{"formula": "Cd₃Nb", "sg": "Pm3̄m", "xc": "DFT-HSE06", "remark": "doubtful: it includes the strain energy of another functional's geometry", "formation energy [eV atom⁻¹]": 0.15}